DFT results

- Cu2O (Pn-3m), Cl on O's site next to Cl on O's site, in its lowest form at each charge: DFT-HSE06 (remark: the supercell may bias an open shell's anisotropy; not checked against measurements) Fermi level above EV at which the stable charge state changes between 0 and -1, for a hydrostatic volume change of -1.5% 1.278 eV, Fermi level above EV at which the stable charge state changes between 0 and -1, for a hydrostatic volume change of +1.5% 1.290 eV, charge transition level ε(0/-1) relative to the VBM at -2% biaxial strain in the (001) plane, most favorable defect orientation 1.208 eV, charge transition level ε(0/-1) relative to the VBM at +2% biaxial strain in the (001) plane, most favorable defect orientation 1.186 eV, thermodynamic transition level (0/-1) relative to the valence band maximum, uniaxial stress along [110] giving -1% strain, energetically preferred orientation 1.255 eV, thermodynamic transition level (0/-1) relative to the valence band maximum, uniaxial stress along [110] giving +1% strain, energetically preferred orientation 1.267 eV
- m-ZrO2, Sc incorporated on the Zr sublattice complexed with a H interstitial defect, energetically preferred configuration in each charge state: DFT-HSE06 (remark: the pair may not be bound; not checked against measurements) Fermi level above EV at which the stable charge state changes between 0 and -2, for a hydrostatic volume change of -1.5% 4.353 eV, Fermi level above EV at which the stable charge state changes between 0 and -2, for a hydrostatic volume change of +1.5% 4.278 eV, defect level E(0/-2) − Ev, (001) biaxial strain of +2% 4.217 eV, ε(0/-2) − E_VBM under [100] uniaxial stress at -1% strain 4.359 eV, ε(0/-2) − E_VBM under [100] uniaxial stress at +1% strain 4.254 eV
- c-Si, Au substitutional complexed with a Na interstitial defect, energetically preferred configuration in each charge state: DFT-HSE06 (remark: the spin is unsure) Fermi level above EV at which the stable charge state changes between +1 and 0, for a hydrostatic volume change of -1.5% 0.278 eV, Fermi level above EV at which the stable charge state changes between +1 and 0, for a hydrostatic volume change of +1.5% 0.296 eV, charge transition level ε(+1/0) relative to the VBM at -2% biaxial strain in the (001) plane, most favorable defect orientation 0.240 eV, charge transition level ε(+1/0) relative to the VBM at +2% biaxial strain in the (001) plane, most favorable defect orientation 0.055 eV, thermodynamic transition level (+1/0) relative to the valence band maximum, uniaxial stress along [110] giving -1% strain, energetically preferred orientation 0.224 eV, thermodynamic transition level (+1/0) relative to the valence band maximum, uniaxial stress along [110] giving +1% strain, energetically preferred orientation 0.255 eV
- CuAu-I ordered In0.5Ga0.5As, Te incorporated on the As sublattice complexed with a missing In atom, ordered phase of the alloy, minimum-energy defect configuration at each q: DFT-HSE06 (remark: the spin is unsure; not checked against measurements) Fermi level above EV at which the stable charge state changes between 0 and -1, for a hydrostatic volume change of -1.5% 0.206 eV, Fermi level above EV at which the stable charge state changes between 0 and -1, for a hydrostatic volume change of +1.5% 0.262 eV, defect level E(0/-1) − Ev, (001) biaxial strain of -2% 0.169 eV, defect level E(0/-1) − Ev in the most stable orientation, uniaxially stressed to -1% strain along [100] in the tetragonal setting 0.150 eV, defect level E(0/-1) − Ev in the most stable orientation, uniaxially stressed to +1% strain along [100] in the tetragonal setting 0.198 eV
- α-Al2O3, Hf incorporated on the Al sublattice complexed with a native O interstitial, energetically preferred configuration in each charge state: DFT-HSE06 (remark: not checked against measurements) Fermi level above EV at which the stable charge state changes between +1 and -1, for a hydrostatic volume change of -1.5% 3.411 eV, Fermi level above EV at which the stable charge state changes between +1 and -1, for a hydrostatic volume change of +1.5% 3.436 eV, defect level E(+1/-1) − Ev, (001) biaxial strain of -2% 3.302 eV, defect level E(+1/-1) − Ev, (001) biaxial strain of +2% 3.298 eV, thermodynamic transition level (+1/-1) relative to the valence band maximum, uniaxial stress along [100] giving -1% strain, energetically preferred orientation 3.445 eV, thermodynamic transition level (+1/-1) relative to the valence band maximum, uniaxial stress along [100] giving +1% strain, energetically preferred orientation 3.445 eV
- monoclinic HfO2 (P2_1/c, no. 14), F incorporated on the O sublattice complexed with Nb incorporated on the Hf sublattice, energetically preferred configuration in each charge state: DFT-HSE06 (remark: the pair may not be bound; the supercell may bias an open shell's anisotropy; its two charges lie on unlike sites or axes; not checked against measurements) Fermi level above EV at which the stable charge state changes between +2 and +1, for a hydrostatic volume change of -1.5% 3.421 eV, Fermi level above EV at which the stable charge state changes between +2 and +1, for a hydrostatic volume change of +1.5% 3.371 eV, defect level E(+2/+1) − Ev, (001) biaxial strain of -2% 3.590 eV, defect level E(+2/+1) − Ev, (001) biaxial strain of +2% 3.252 eV, ε(+2/+1) − E_VBM under [100] uniaxial stress at -1% strain 3.447 eV, ε(+2/+1) − E_VBM under [100] uniaxial stress at +1% strain 3.322 eV
- zinc-blende ZnSe (F-43m, no. 216), missing Se atom, energetically preferred configuration in each charge state: DFT-HSE06 (remark: not checked against measurements) Fermi level above EV at which the stable charge state changes between +2 and 0, for a hydrostatic volume change of -1.5% 1.437 eV, Fermi level above EV at which the stable charge state changes between +2 and 0, for a hydrostatic volume change of +1.5% 1.716 eV, charge transition level ε(+2/0) relative to the VBM at -2% biaxial strain in the (001) plane, most favorable defect orientation 1.363 eV, charge transition level ε(+2/0) relative to the VBM at +2% biaxial strain in the (001) plane, most favorable defect orientation 1.639 eV, thermodynamic transition level (+2/0) relative to the valence band maximum, uniaxial stress along [110] giving -1% strain, energetically preferred orientation 1.484 eV, thermodynamic transition level (+2/0) relative to the valence band maximum, uniaxial stress along [110] giving +1% strain, energetically preferred orientation 1.582 eV
- low quartz (SiO2), Ge incorporated on the Si sublattice complexed with Mg incorporated on the Si sublattice, energetically preferred configuration in each charge state: DFT-HSE06 (remark: the supercell may bias an open shell's anisotropy; depends on the cell's size; its two charges lie on unlike sites or axes; not checked against measurements) Fermi level above EV at which the stable charge state changes between 0 and -1, for a hydrostatic volume change of -1.5% 2.285 eV, Fermi level above EV at which the stable charge state changes between 0 and -1, for a hydrostatic volume change of +1.5% 2.365 eV, defect level E(0/-1) − Ev, (001) biaxial strain of -2% 2.195 eV, defect level E(0/-1) − Ev, (001) biaxial strain of +2% 2.479 eV, thermodynamic transition level (0/-1) relative to the valence band maximum, uniaxial stress along [100] giving -1% strain, energetically preferred orientation 2.313 eV, thermodynamic transition level (0/-1) relative to the valence band maximum, uniaxial stress along [100] giving +1% strain, energetically preferred orientation 2.378 eV
- C-type Y2O3, Zr incorporated on the Y sublattice complexed with Zr incorporated on the Y sublattice, energetically preferred configuration in each charge state: DFT-HSE06 (remark: the pair may not be bound; not checked against measurements) Fermi level above EV at which the stable charge state changes between +2 and 0, for a hydrostatic volume change of -1.5% 4.877 eV, Fermi level above EV at which the stable charge state changes between +2 and 0, for a hydrostatic volume change of +1.5% 4.812 eV, charge transition level ε(+2/0) relative to the VBM at -2% biaxial strain in the (001) plane, most favorable defect orientation 4.845 eV, charge transition level ε(+2/0) relative to the VBM at +2% biaxial strain in the (001) plane, most favorable defect orientation 4.729 eV, thermodynamic transition level (+2/0) relative to the valence band maximum, uniaxial stress along [110] giving -1% strain, energetically preferred orientation 4.841 eV, thermodynamic transition level (+2/0) relative to the valence band maximum, uniaxial stress along [110] giving +1% strain, energetically preferred orientation 4.824 eV
- 4H-SiC (P6_3mc, no. 186), P incorporated on the Si sublattice complexed with vanadium incorporated on the Si sublattice, energetically preferred configuration in each charge state: DFT-HSE06 (remark: the pair may not be bound; not checked against measurements) Fermi level above EV at which the stable charge state changes between +2 and +1, for a hydrostatic volume change of -1.5% 0.574 eV, Fermi level above EV at which the stable charge state changes between +2 and +1, for a hydrostatic volume change of +1.5% 0.504 eV, defect level E(+2/+1) − Ev, (001) biaxial strain of -2% 0.535 eV, defect level E(+2/+1) − Ev, (001) biaxial strain of +2% 0.376 eV, thermodynamic transition level (+2/+1) relative to the valence band maximum, uniaxial stress along [100] giving -1% strain, energetically preferred orientation 0.484 eV, thermodynamic transition level (+2/+1) relative to the valence band maximum, uniaxial stress along [100] giving +1% strain, energetically preferred orientation 0.481 eV
- monoclinic Ga2O3, Mg incorporated on the Ga sublattice complexed with S incorporated on the O sublattice, energetically preferred configuration in each charge state: DFT-HSE06 (remark: not checked against measurements) Fermi level above EV at which the stable charge state changes between +3 and +1, for a hydrostatic volume change of -1.5% 1.680 eV, Fermi level above EV at which the stable charge state changes between +3 and +1, for a hydrostatic volume change of +1.5% 1.770 eV, defect level E(+3/+1) − Ev, (001) biaxial strain of -2% 1.744 eV, defect level E(+3/+1) − Ev, (001) biaxial strain of +2% 1.609 eV, ε(+3/+1) − E_VBM under [100] uniaxial stress at -1% strain 1.729 eV, ε(+3/+1) − E_VBM under [100] uniaxial stress at +1% strain 1.717 eV
- rutile GeO2, Ta incorporated on the Ge sublattice, energetically preferred configuration in each charge state: DFT-HSE06 (remark: the supercell may bias an open shell's anisotropy; not checked against measurements) Fermi level above EV at which the stable charge state changes between +1 and 0, for a hydrostatic volume change of -1.5% 3.676 eV, Fermi level above EV at which the stable charge state changes between +1 and 0, for a hydrostatic volume change of +1.5% 3.643 eV, defect level E(+1/0) − Ev, (001) biaxial strain of -2% 3.607 eV, ε(+1/0) − E_VBM under [100] uniaxial stress at -1% strain 3.656 eV, ε(+1/0) − E_VBM under [100] uniaxial stress at +1% strain 3.676 eV
- zinc-blende ZnS (F-43m, no. 216), Sn incorporated on the Zn sublattice, energetically preferred configuration in each charge state: DFT-HSE06 (remark: not checked against measurements) Fermi level above EV at which the stable charge state changes between +1 and 0, for a hydrostatic volume change of -1.5% 1.826 eV, Fermi level above EV at which the stable charge state changes between +1 and 0, for a hydrostatic volume change of +1.5% 1.778 eV, defect level E(+1/0) − Ev, (001) biaxial strain of -2% 1.765 eV, defect level E(+1/0) − Ev, (001) biaxial strain of +2% 1.676 eV, ε(+1/0) − E_VBM under [110] uniaxial stress at -1% strain 1.759 eV, ε(+1/0) − E_VBM under [110] uniaxial stress at +1% strain 1.761 eV
- B1 N1 (F-43m, no. 216), Be incorporated on the B sublattice complexed with Mg incorporated on the B sublattice, energetically preferred configuration in each charge state: DFT-HSE06 (remark: the pair may not be bound; not checked against measurements) Fermi level above EV at which the stable charge state changes between -1 and -2, for a hydrostatic volume change of -1.5% 1.877 eV, Fermi level above EV at which the stable charge state changes between -1 and -2, for a hydrostatic volume change of +1.5% 1.813 eV, charge transition level ε(-1/-2) relative to the VBM at -2% biaxial strain in the (001) plane, most favorable defect orientation 1.860 eV, charge transition level ε(-1/-2) relative to the VBM at +2% biaxial strain in the (001) plane, most favorable defect orientation 1.623 eV, thermodynamic transition level (-1/-2) relative to the valence band maximum, uniaxial stress along [110] giving -1% strain, energetically preferred orientation 1.858 eV, thermodynamic transition level (-1/-2) relative to the valence band maximum, uniaxial stress along [110] giving +1% strain, energetically preferred orientation 1.792 eV
- wurtzite AlN (P6_3mc, no. 186), B incorporated on the Al sublattice complexed with Zr incorporated on the Al sublattice, energetically preferred configuration in each charge state: DFT-HSE06 (remark: its two charges lie on unlike sites or axes; not checked against measurements) Fermi level above EV at which the stable charge state changes between 0 and -1, for a hydrostatic volume change of -1.5% 5.136 eV, Fermi level above EV at which the stable charge state changes between 0 and -1, for a hydrostatic volume change of +1.5% 4.910 eV, defect level E(0/-1) − Ev, (001) biaxial strain of +2% 4.589 eV, thermodynamic transition level (0/-1) relative to the valence band maximum, uniaxial stress along [100] giving -1% strain, energetically preferred orientation 5.022 eV, thermodynamic transition level (0/-1) relative to the valence band maximum, uniaxial stress along [100] giving +1% strain, energetically preferred orientation 4.933 eV
- ZB GaAs, Se incorporated on the As sublattice complexed with a missing Ga atom, energetically preferred configuration in each charge state: DFT-HSE06 (remark: the spin is unsure) Fermi level above EV at which the stable charge state changes between 0 and -1, for a hydrostatic volume change of -1.5% 0.264 eV, Fermi level above EV at which the stable charge state changes between 0 and -1, for a hydrostatic volume change of +1.5% 0.278 eV, charge transition level ε(0/-1) relative to the VBM at +2% biaxial strain in the (001) plane, most favorable defect orientation 0.151 eV, thermodynamic transition level (0/-1) relative to the valence band maximum, uniaxial stress along [110] giving -1% strain, energetically preferred orientation 0.204 eV, thermodynamic transition level (0/-1) relative to the valence band maximum, uniaxial stress along [110] giving +1% strain, energetically preferred orientation 0.250 eV
- zinc-blende InP, Sb incorporated on the In sublattice, energetically preferred configuration in each charge state: DFT-HSE06 Fermi level above EV at which the stable charge state changes between +1 and 0, for a hydrostatic volume change of -1.5% 1.182 eV, Fermi level above EV at which the stable charge state changes between +1 and 0, for a hydrostatic volume change of +1.5% 1.132 eV, defect level E(+1/0) − Ev, (001) biaxial strain of -2% 1.104 eV, defect level E(+1/0) − Ev, (001) biaxial strain of +2% 0.992 eV, ε(+1/0) − E_VBM under [110] uniaxial stress at -1% strain 1.107 eV, ε(+1/0) − E_VBM under [110] uniaxial stress at +1% strain 1.108 eV
- B4 ZnO, Ga incorporated on the Zn sublattice complexed with a missing Zn atom, energetically preferred configuration in each charge state: DFT-HSE06 (remark: its two charges lie on unlike sites or axes; not checked against measurements) Fermi level above EV at which the stable charge state changes between 0 and -1, for a hydrostatic volume change of -1.5% 0.807 eV, Fermi level above EV at which the stable charge state changes between 0 and -1, for a hydrostatic volume change of +1.5% 0.840 eV, defect level E(0/-1) − Ev, (001) biaxial strain of -2% 0.837 eV, defect level E(0/-1) − Ev, (001) biaxial strain of +2% 0.807 eV, thermodynamic transition level (0/-1) relative to the valence band maximum, uniaxial stress along [100] giving -1% strain, energetically preferred orientation 0.812 eV, thermodynamic transition level (0/-1) relative to the valence band maximum, uniaxial stress along [100] giving +1% strain, energetically preferred orientation 0.809 eV
- zinc-blende SiGe (F-43m), Au on Si's site, an ordered alloy, in its lowest form at each charge: DFT-HSE06 (remark: the spin is unsure; not checked against measurements) Fermi level above EV at which the stable charge state changes between +1 and 0, for a hydrostatic volume change of -1.5% 0.241 eV, Fermi level above EV at which the stable charge state changes between +1 and 0, for a hydrostatic volume change of +1.5% 0.242 eV, charge transition level ε(+1/0) relative to the VBM at -2% biaxial strain in the (001) plane, most favorable defect orientation 0.240 eV, charge transition level ε(+1/0) relative to the VBM at +2% biaxial strain in the (001) plane, most favorable defect orientation 0.011 eV, thermodynamic transition level (+1/0) relative to the valence band maximum, uniaxial stress along [110] giving +1% strain, energetically preferred orientation 0.161 eV
- A-type La2O3, F incorporated on the O sublattice complexed with Zr incorporated on the La sublattice, energetically preferred configuration in each charge state: DFT-HSE06 (remark: the supercell may bias an open shell's anisotropy; not checked against measurements) Fermi level above EV at which the stable charge state changes between +1 and 0, for a hydrostatic volume change of -1.5% 4.691 eV, Fermi level above EV at which the stable charge state changes between +1 and 0, for a hydrostatic volume change of +1.5% 4.658 eV, thermodynamic transition level (+1/0) relative to the valence band maximum, uniaxial stress along [100] giving -1% strain, energetically preferred orientation 4.648 eV, thermodynamic transition level (+1/0) relative to the valence band maximum, uniaxial stress along [100] giving +1% strain, energetically preferred orientation 4.648 eV